First-principles data

r2SCAN+rVV10 predicts that rutile TiO2 with 2 Sc for Ti and 1 O vacancy in 8 formula units (lowest arrangement found, (110) film clamped to the lattice of MoO2, space group Cm) (remark: not checked against measurements; for one orientation of the dopants) has an O weight at the valence band maximum (VBM) of 0.97, a relative contribution of Ti orbitals to the CB edge of 0.85 and a relative contribution of O orbitals to the CB edge of 0.12.
vdW-DF2 gives SiH(NMe2)3 adsorbed on bare Ti(0001) (coverage 0.84 per nm², intact) (remark: at best metastable, as a reacted form is lower in r2SCAN+rVV10) a closest bonding distance of adsorbate N to surface Ti of 2.41 angstrom.
transition-state theory on HSE06-D3(BJ)//r2SCAN+rVV10 predicts that MoO2Cl2 adsorbed on a full inhibitor layer of aniline (bound by aniline + OH* → C6H6N* + H2O; 4.5 per nm²), less one molecule per cell, on a-Al2O3 slab with 7.2 surface OH per nm² (1.11 nm² cell, gas at 10 Pa) (remark: not checked against measurements; one patch of a glass that a learned potential made; the slab has a lower form; with estimated vibrations) has a log₁₀ of the equilibrium fractional surface coverage of the undissociated molecule at 400 °C, reactions excluded of -9.8.
ωB97X-D3(BJ) predicts that gaseous CoH(SiH3)Cp(CO) has an electric dipole moment of 2.87 D.
ωB97M-V//PBE0-D3(BJ) predicts that the gas-phase reaction W(CO)5(NMe3) → W(CO)4(NMe3) + CO (remark: this method missed its lab check) has a bond dissociation enthalpy, ΔH_298 of 161.9 kJ mol⁻¹, a ΔrG (298 K, 1 bar) of 108 kJ mol⁻¹, a ΔrG (500 K, 1 bar) of 71 kJ mol⁻¹ and a ΔrG (700 K, 1 bar) of 34 kJ mol⁻¹.
transition-state theory on optB88-vdW//r2SCAN+rVV10 gives the reaction N-H* + Si2Cl6 → N-Si(SiCl3)Cl2* + HCl on a-Si3N4 surface bearing 4.3 NH2 groups and 4.3 NH groups per nm² (1.16 nm² cell, gas at 10 Pa) (remark: not checked against measurements; its edge-sharing tetrahedra may be unusually reactive; one patch of a glass that a learned potential made; the adsorbed by-product has given its proton to another atom; the slab has a lower form) an Arrhenius activation energy for desorption of the gaseous product at 250 °C of 0.67 eV and a log10 of the first-order rate constant for desorption of the gaseous product in s⁻¹ at 250 °C of 10.0.
RPBE on r2SCAN geometries gives Ag on Mo's site at the top of the slip by 1/2[1-11] on (110) in Mo (Im-3m) (remark: not checked against measurements) an E_seg at the site nearest the fault plane, negative for binding of -0.802 eV.
ωB97M-V//ωB97X-D3(BJ) predicts that formation of the O⁺ fragment ion from gaseous SbO(OH)⁺ by neutral loss of Sb(OH) (remark: not checked against measurements) has a ΔE of dissociation at 0 K of 8.80 eV.
a mean-field microkinetic model on optB88-vdW//rev-vdW-DF2 (worse than guessing on published processes) gives thermal ALD of Ru on Ru(0001) from Ru(Me-amd)2(CO)2, then O2, then CH3OH (doses: 10 Pa for 2 s then 100 Pa for 10 s then 100 Pa for 10 s, with 5 s purges, Me-amd: N,N'-dimethylacetamidinate) (remark: this model missed its lab check; the model has no sink for the precursor's carbon, so any that stays limits growth; self-limited growth) a net Ru deposition per ALD cycle at 300 °C of 2.8 atoms/nm² and a net Ru deposition per ALD cycle at 400 °C of 2.2 atoms/nm².
HSE06-D3(BJ)//r2SCAN+rVV10 predicts that HfCl4 adsorbed on hydroxylated hexagonal La2O3(0001), with 10.0 OH per nm² (1.20 nm² cell) (remark: not checked against measurements; includes a rearrangement of the surface; the slab has a lower form; the surface has many forms, and lower ones may exist) has an energy change on adsorption of the intact molecule (negative if bound) of -4.25 eV.
r2SCAN-D4//ωB97X-D3(BJ) predicts that the gas-phase dissociative electron attachment e⁻ + IrMeCl → IrMe⁻ + Cl (remark: not checked against measurements; a ground state's spin is unsure) has a 0 K thermochemical threshold energy of 2.36 eV.
r2SCAN on r2SCAN+rVV10 geometries predicts that the reaction Si-C + H2O → Si-OH + H-C of one molecule with one Si-C bond in amorphous SiBCN (hydrogen content 8 at.%, cell composition Si28B24N54C8H10) (at one 1.9 Å bond picked as typical, with the attacked Si bonded to 2 N and 2 C, and the leaving C to 2 B and 2 Si at angles of 95°, 115° and 130° to the bond) (remark: barely checked against measurements; the glass is a bond-switching model; other bonds change too; this glass's gap and easiest reactions may be those of defects; probably about 0.2 eV too low, to judge by coupled cluster on molecules; the attacked bond doesn't fully break) has a barrier height ΔE‡ relative to the infinitely separated molecule and glass of 2.50 eV and an activation energy relative to the molecule's lowest-energy state next to the bond of 2.57 eV.
PBE0-D3(BJ)//ωB97X-D3(BJ) gives the gas-phase ion-pair formation e⁻ + SiH2(OH2) → SiH(OH2)⁺ + H⁻ + e⁻ (remark: not checked against measurements) a 0 K thermochemical threshold energy of 9.06 eV.
PBEsol on rescaled r2SCAN geometries gives an additional C atom in a-W2N (mean over cells, without zero-point energy) (remark: not checked against measurements; the glass itself settled at a site, which makes this unsure; a learned potential made the glass) a solution energy at the most stable site (per atom, from diamond) of -0.86 eV.
r2SCAN-D4/SMD//B3LYP-D4 predicts that H2PO4⁻-mediated Si–N bond breaking in the Si(NHSiH3)2F-NHSiH3 cluster model of silicon nitride in water (3 further explicit waters, etchant at 1 mol/L, associative path) (remark: this method missed its lab check; the change with temperature is unreliable; ωB97M-V's Si-N barriers are far below those from measured etch rates) has a log10 of the Eyring rate constant per bond (s⁻¹) at 80 °C and 1 M etchant of 6.0 and a log10 of the Eyring rate constant per bond (s⁻¹) at 160 °C and 1 M etchant of 5.3.
HSE06 on r2SCAN+rVV10 geometries gives N-bonded Hi⁺ at the (21-30) 180° domain wall in w-GaN (an IDB* with a kink every 2½ cells, whose step moves those kinks, charge +1, one defect per 87 Å² of wall) (remark: not checked against measurements; uncorrected for its images' field, which can attract the wall) a defect–domain-wall binding energy (positive = attractive) of 0.555 eV and an absolute value of the defect energy difference between the two domains of 0.000 eV.